{"compound": "amorphous SiO2 with 4.1 OH per nm²", "system": "reaction O-H* + Ru(tmm)(CO)3 → O-Ru(CO)3(tmm·H)* (Ru(tmm)(CO)3 = tricarbonyl(trimethylenemethane)ruthenium) at a full inhibitor layer of butanoic acid (bound by nPrCOOH + OH* → C4H7O2* + H2O; 3.4 per nm²), 1.45 nm² cell, gas at 10 Pa", "method": "transition-state theory on rev-vdW-DF2//r2SCAN+rVV10", "remark": "not checked against measurements; an unconfirmed saddle; one patch of a glass that a learned potential made; the product can fall back, so it assumes a further step that takes 1 s; the slab has a lower form; with estimated vibrations", "log10 of the net rate per site in s⁻¹, ignoring competing reactions (150 °C)": -27.0, "log10 of the net rate per site in s⁻¹, ignoring competing reactions (250 °C)": -24.6, "log10 of the net rate per site in s⁻¹, ignoring competing reactions (350 °C)": -23.0}
{"compound": "short-circuited Mo(110)/Pca2_1-Hf0.5Zr0.5O2(001)/Mo(110) heterostructure", "system": "bcc Mo strained to fit an ordered-alloy film of 8 cation layers, sharp interfaces, single domain, P defined relative to cubic fluorite, additional O incorporated at the top-electrode interface (1/2 per outermost cation)", "method": "RPBE on r2SCAN+rVV10 geometries", "remark": "not checked against measurements; such voltages were far off in lab checks, mostly with the wrong sign", "built-in voltage (top electron barrier minus bottom, at zero displacement field) [V]": -0.03}